Simulation summary

[r2SCAN] mercury beryllium sulfide HgBeS2 (P-4m2): energy of formation = -0.63 eV/atom